Calculated properties

| Formula | Space group | System | Method | Magnetic moment [μ_B/atom] |
|---|---|---|---|---|
| hexagonal MoTe4V | P-6m2 | under uniaxial strain of -4.5% in the [1-100] direction | rVV10 | 0.17 |